DFT results

Within HSE06, a complex of a scandium atom occupying a magnesium lattice site and a boron atom occupying a magnesium lattice site (ScMg–BMg) in MgO (remark: B_Mg–Sc_Mg(-2) has rearranged away from the named sites) is found to have a trap level E_t − E_v (-1/-2) of 6.30 eV and a trap depth E_c − E_t (-1/-2) of 0.24 eV.